Compound  Case  Method  Remark  Energy change on moving the solute from a substitutional site in bulk Mo to the segregation site [eV]
Ag impurity in the bcc-Mo Σ3(110) twist GB  on the Mo site under the strongest compression, 1 solute/0.84 nm²  r2SCAN  this method missed its lab check  0.10